Simulation summary

C4HAs5 [P2_1/c, no. 14] by rVV10 → cell volume per atom 16.9 Å^3/atom
cubic Heusler GaMn3, at a pressure of 4 GPa by DFT (PBEsol) → cell volume per atom 11.2 Å^3/atom
GeSe2 [I-42d], at 2 GPa by hybrid DFT (HSE06) → cell volume per atom 26.0 Å^3/atom
Cu2PdTe6 [P-31m, no. 162], +0.5% isotropic strain within the (0001) plane by DFT (r2SCAN) → cell volume per atom 24.2 Å^3/atom